Calculated properties

With r²SCAN with HSE06's shift, we obtain for melt-quenched amorphous Si$_{18.2}$Mg$_{8.7}$P$_8$O$_{65.1}$ (remark: a learned potential made the glass) a computed Tauc gap energy E$_T$ of 7.00 eV and an index of refraction at 633 nm of 1.502.